First-principles data

When Sr2Cu2O5 (Pbam) is calculated with r²SCAN, the percentage lattice strain Δa/a at 1% volume dilatation is 0.40, the Δb/b (%) per 1% ΔV/V is 0.40 and the percent expansion of the c axis for 1% volume expansion is 0.20.
When HfInMnS3 (Cmcm, orthorhombic) (temperature: 300 K) is calculated with r²SCAN (remark: metallic, and in good metals electrons carry most of the heat; the lattice part leaves out scattering by electrons, so may be too high), the κ_lat (a axis) is 1.2 W m-1 K-1, the κL,b is 0.30 W m-1 K-1 and the lattice thermal conductivity along the c axis is 0.97 W m-1 K-1.
We ran HSE06 on SrCaSi (Pnma) and found that its high-frequency dielectric constant is 11.8, its optical refractive index is 3.43, its birefringence is 0.036, its sub-bandgap reflectance is 0.301 and its αe is 17.0 Å³ per formula unit.
When holes in the valence band of PdTl2Se2 (Pbam, orthorhombic) is calculated with r2SCAN+SOC (remark: The undoped crystal's own electrons and holes change the coefficient by 10 μV/K or more up to 10²⁰ per cm³ at 300 K, up to 10²⁰ at 600 K and up to 10²¹ at 900 K, and the second set's often at heavier doping and lower temperature too. Those values, of which some even have their sign reversed, hang on the overlap, and on giving electrons and holes the same relaxation time. r2SCAN can close a real gap. HSE06 gives these bands a gap of 0.11 eV), the Seebeck coefficient α for a doping density of 1e+18/cm³ at 300 K is -46 μV/K, the Seebeck coefficient α for a doping density of 1e+19/cm³ at 300 K is -44 μV/K, the Seebeck coefficient α for a doping density of 1e+20/cm³ at 300 K is -18 μV/K and the Seebeck coefficient α for a doping density of 1e+21/cm³ at 300 K is 38 μV/K.
When ZnAsF7 (Imma, orthorhombic) is calculated with r²SCAN, the frequency ω of the strongest infrared-active mode is 622 cm⁻¹, the infrared intensity IIR of the strongest IR-active phonon is 411 km/mol, the sum of infrared (IR) band intensities is 1906 km/mol and the max. polar LO freq. is 795 cm⁻¹.
When MoV2O8 (Cmm2, orthorhombic) is calculated with HSE06, the high-frequency dielectric constant is 5.24, the optical refractive index is 2.29, the birefringence is 0.574, the sub-bandgap reflectance is 0.154 and the αe is 19.8 Å³ per formula unit.
We ran r²SCAN on Sr3GaRhO6 (R-3c) and found that its high-frequency dielectric constant is 4.44, its lattice contribution to the static dielectric constant is 9.01, its optical refractive index is 2.11, its birefringence is 0.214, its sub-bandgap reflectance is 0.127 and its αe is 18.6 Å³ per formula unit.
When A15 GaMo3 is calculated with r²SCAN, the average Mo vibrational frequency ωav is 198 cm⁻¹ and the average Ga vibrational frequency ωav is 198 cm⁻¹.
When free carriers (electrons) in SnIn2ZnSb4 (I-42m, tetragonal) is calculated with HSE06+SOC, the Seebeck coefficient α for a doping density of 1e+18/cm³ at 300 K is -86 μV/K, the Seebeck coefficient α for a doping density of 1e+19/cm³ at 300 K is -84 μV/K and the Seebeck coefficient α for a doping density of 1e+20/cm³ at 300 K is -50 μV/K.
When Cd2P2O7 (P-1, triclinic) is calculated with r²SCAN, the frequency ω of the strongest infrared-active mode is 1058 cm⁻¹, the infrared intensity IIR of the strongest IR-active phonon is 1471 km/mol, the sum of infrared (IR) band intensities is 7335 km/mol and the max. polar LO freq. is 1211 cm⁻¹.
We ran r2SCAN+U on Ce3(BO3)2Cl3 (P63/m) and found that its phonon contribution to the Helmholtz free energy (T = 50 K) is 72 meV/atom, its phonon contribution to the Helmholtz free energy (T = 100 K) is 69 meV/atom, its phonon contribution to the Helmholtz free energy (T = 200 K) is 56 meV/atom, its phonon contribution to the Helmholtz free energy (T = 298 K) is 35 meV/atom, its phonon contribution to the Helmholtz free energy (T = 600 K) is -64 meV/atom and its phonon contribution to the Helmholtz free energy (T = 1000 K) is -250 meV/atom.
When Rb2NaCoF6 (Immm) is calculated with r2SCAN+U, the mean onsite force constant of the rubidium atoms is 44 N/m, the mean onsite force constant of the sodium atoms is 64 N/m, the mean onsite force constant of the cobalt atoms is 362 N/m and the mean onsite force constant of the fluorine atoms is 91 N/m.
We ran r²SCAN on AgNa3S2 (Ibam, orthorhombic) and found that its one-dimensional r.m.s. amplitude of vibration of sodium atoms at 0 K is 0.071 angstrom, its one-dimensional r.m.s. amplitude of vibration of silver atoms at 0 K is 0.054 angstrom and its one-dimensional r.m.s. amplitude of vibration of sulfur atoms at 0 K is 0.057 angstrom.
We ran r²SCAN on chalcopyrite ZnSiN2 and found that its phonon contribution to the Helmholtz free energy (T = 50 K) is 93 meV/atom, its phonon contribution to the Helmholtz free energy (T = 100 K) is 93 meV/atom, its phonon contribution to the Helmholtz free energy (T = 200 K) is 87 meV/atom, its phonon contribution to the Helmholtz free energy (T = 298 K) is 76 meV/atom, its phonon contribution to the Helmholtz free energy (T = 600 K) is 12 meV/atom and its phonon contribution to the Helmholtz free energy (T = 1000 K) is -124 meV/atom.
When DySeO3Cl (Pnma, orthorhombic) (temperature: 300 K) is calculated with r²SCAN, the median phonon mean free path for heat conduction is 20 nm, the median heat-carrier speed is 2.2 km/s and the median relaxation time τ of the heat carriers is 6.7 ps.
When ordered MgSe0.75S0.25 (Pm-3m, cubic) is calculated with r²SCAN, the one-dimensional r.m.s. amplitude of vibration of magnesium atoms at 298 K is 0.109 angstrom, the one-dimensional r.m.s. amplitude of vibration of selenium atoms at 298 K is 0.084 angstrom and the one-dimensional r.m.s. amplitude of vibration of sulfur atoms at 298 K is 0.092 angstrom.
We ran r2SCAN+U and HSE06 on CrMnLaCaO6 (Pc, monoclinic) (remark: signs depend on the cell's orientation) and found that its d31 is -0.2 pC/N, its d32 is 0.2 pC/N, its d33 is 0.1 pC/N and its d35 is -0.5 pC/N.
We ran HSE06+SOC on electrons in CsSi(P2O7)F (P21) and found that its Seebeck coefficient α for a doping density of 1e+18/cm³ at 600 K is -501 μV/K, its Seebeck coefficient α for a doping density of 1e+19/cm³ at 600 K is -305 μV/K and its Seebeck coefficient α for a doping density of 1e+20/cm³ at 600 K is -129 μV/K.
We ran r2SCAN+U on NiCs2F6 (Fm-3m, cubic) and found that its phonon contribution to the Helmholtz free energy (T = 50 K) is 48 meV/atom, its phonon contribution to the Helmholtz free energy (T = 100 K) is 43 meV/atom, its phonon contribution to the Helmholtz free energy (T = 200 K) is 25 meV/atom, its phonon contribution to the Helmholtz free energy (T = 298 K) is -2 meV/atom, its phonon contribution to the Helmholtz free energy (T = 600 K) is -125 meV/atom and its phonon contribution to the Helmholtz free energy (T = 1000 K) is -345 meV/atom.
When Fe3YBa2O8 (P4/mmm, tetragonal) is calculated with r2SCAN+U, the one-dimensional r.m.s. amplitude of vibration of barium atoms at 298 K is 0.075 angstrom, the one-dimensional r.m.s. amplitude of vibration of yttrium atoms at 298 K is 0.068 angstrom, the one-dimensional r.m.s. amplitude of vibration of iron atoms at 298 K is 0.067 angstrom and the one-dimensional r.m.s. amplitude of vibration of oxygen atoms at 298 K is 0.081 angstrom.
We ran r2SCAN+rVV10 on GaFe2AgTe4 (I-42m, tetragonal) (temperature: 300 K) and found that its frequency ω at which the normalized cumulative κL reaches 50% is 26 cm⁻¹ and its frequency ω at which the normalized cumulative κL reaches 90% is 78 cm⁻¹.
We ran r²SCAN on GaIrTiMg (F-43m, cubic) and found that its average Mg vibrational frequency ωav is 285 cm⁻¹, its average Ti vibrational frequency ωav is 254 cm⁻¹, its average Ir vibrational frequency ωav is 114 cm⁻¹ and its average Ga vibrational frequency ωav is 171 cm⁻¹.
We ran r²SCAN on Ir2Al9 (P21/c) and found that its root mean square displacement (RMSD) of Ir along the crystallographic a axis at 298 K is 0.056 angstrom, its r.m.s. amplitude of vibration of iridium parallel to the b axis at 298 K is 0.056 angstrom, its root mean square atomic displacement (Ir, ∥ c, 298 K) is 0.057 angstrom, its root mean square displacement (RMSD) of Al along the crystallographic a axis at 298 K is 0.094 angstrom, its r.m.s. amplitude of vibration of aluminum parallel to the b axis at 298 K is 0.088 angstrom and its root mean square atomic displacement (Al, ∥ c, 298 K) is 0.098 angstrom.
When AlSiP (P3m1, trigonal) is calculated with r2SCAN+SOC, the intrinsic electrical conductivity in the a direction divided by the relaxation time at 600 K is 5e-05 ×10¹⁸ per Ω m s, the intrinsic electrical conductivity in the a direction divided by the relaxation time at 900 K is 0.0059 ×10¹⁸ per Ω m s, the undoped electrical conductivity over relaxation time along the c axis at 600 K is 3.1e-05 ×10¹⁸ per Ω m s and the undoped electrical conductivity over relaxation time along the c axis at 900 K is 0.0038 ×10¹⁸ per Ω m s.